Calculated properties

## Eu2S4Si (No. 11), Lu substituting for Eu (site 2 of 2), 25% Lu
hybrid DFT (HSE06) results
calculated gap between filled and empty levels: 0.000 eV